Computed values

[r²SCAN] TiAuZnAl (space group Pmmm), 197Au Mössbauer spectrum: quadrupole splitting ΔEQ of Au = 1.63 mm/s, electric field gradient Vzz at Au = 14.5 ×10²¹ V/m², EFG asymmetry parameter η at the Au site = 0.61
[r²SCAN] BaIr2P2 (barium iridium phosphide) (space group No. 139), iridium-193 Mössbauer spectra: quadrupole splitting ΔEQ of Ir = 0.47 mm/s, electric field gradient Vzz at Ir = 3.08 ×10²¹ V/m², EFG asymmetry parameter η at the Ir site = 0.00
[r²SCAN] intermetallic Sr2Au2Sn (space group No. 71), gold-197 Mössbauer spectra: quadrupole splitting ΔEQ of Au = 3.97 mm/s, electric field gradient Vzz at Au = 37.3 ×10²¹ V/m², EFG asymmetry parameter η at the Au site = 0.13
[r²SCAN+rVV10] Ba2AuSb2 (barium gold antimonide) (space group No. 12), gold-197 Mössbauer spectra: quadrupole splitting ΔEQ of Au = 4.18 mm/s, electric field gradient Vzz at Au = 39.0 ×10²¹ V/m², EFG asymmetry parameter η at the Au site = 0.27
[r²SCAN] intermetallic Sr2Pd15Au2 (space group No. 166), gold-197 Mössbauer spectra: quadrupole splitting ΔEQ of Au = 0.91 mm/s, electric field gradient Vzz at Au = 8.54 ×10²¹ V/m², EFG asymmetry parameter η at the Au site = 0.00
[r²SCAN] intermetallic TiNb2Ir (space group No. 40), iridium-193 Mössbauer spectra: quadrupole splitting ΔEQ of Ir = 0.52 mm/s, electric field gradient Vzz at Ir = 3.39 ×10²¹ V/m², EFG asymmetry parameter η at the Ir site = 0.04
[r²SCAN] intermetallic CaPt2Au3 (space group No. 191), gold-197 Mössbauer spectra: quadrupole splitting ΔEQ of Au = 2.86 mm/s, electric field gradient Vzz at Au = 25.7 ×10²¹ V/m², EFG asymmetry parameter η at the Au site = 0.55
[r²SCAN] TlIr2F11 (thallium iridium fluoride) (space group No. 72), iridium-193 Mössbauer spectra: quadrupole splitting ΔEQ of Ir = 0.27 mm/s, electric field gradient Vzz at Ir = 1.73 ×10²¹ V/m², EFG asymmetry parameter η at the Ir site = 0.43